1. rhombohedral N2SiTi in R-3m, (11-20)-oriented surface, 8.3 Å film: PBE surface energy 2.15 J/m2
2. ZnTe in P63mc, (10-10) surface, 11.1 Å film: PBEsol surface energy 0.39 J/m2; vs expt.: ZnTe (F-43m): surface energy 0.56 J/m² ((110) face, fracture energy, fracture experiments)
3. rhombohedral Al4P3Sb in R3m, (11-20)-oriented surface, 9.9 Å film: r²SCAN (remark: doubtful: it includes the strain energy of another functional's geometry) surface energy 0.78 J/m2
4. orthorhombic titanium dioxide (TiO2) in Pnma, (001)-oriented surface, 4.5 Å film: r²SCAN surface energy 0.85 J/m2; vs expt.: TiO2 (rutile, P42/mnm): mean surface energy 2.2 J/m² (anhydrous surface)
5. body-centered cubic molybdenum, (110)-oriented surface, 4.4 Å film: PBE surface energy 2.71 J/m2; vs expt.: Mo (Im-3m): mean surface energy 1.96 J/m² (solid-vapor, at the melting point)
6. TiNbRu2 in Fm-3m, (110) surface, 6.6 Å film: optB88-vdW (remark: doubtful: it includes the strain energy of another functional's geometry) surface energy 2.37 J/m2
7. α-iron, (111)-oriented surface, 12.1 Å film: EAM (force field) surface energy 1.86 J/m2; vs expt.: Fe (Im-3m): mean surface energy 1.95 J/m²
8. LaB6 in Pm-3m, (110) surface, 11.7 Å film: PBEsol surface energy 3.03 J/m2
9. tetragonal indium bismuthide (InBi) in P4/nmm, (100)-oriented surface, 12.2 Å film: PET-OMAD-S (machine-learned potential) surface energy 0.43 J/m2
10. Na2CoSnO4 in C2/m, (010) surface, 4.7 Å film: PBE surface energy 0.93 J/m2
11. orthorhombic CaSe4Zn3 in Amm2, (010)-oriented surface, 15.2 Å film: r²SCAN (remark: doubtful: it includes the strain energy of another functional's geometry) surface energy 0.97 J/m2
12. YB6 in Pm-3m, (111) surface, 7.0 Å film: r²SCAN surface energy 1.43 J/m2